Within r2SCAN+rVV10, monoclinic Sr2GaSbAs in No. 11 is found to have an average volume per atom of 30.9 Å^3/atom.

orthorhombic LaRe4GeSi in No. 38 was studied in DFT-r2SCAN, where its interband contribution to ε2 at 3 eV equals 22 and its interband contribution to ε2 at 5 eV equals 15.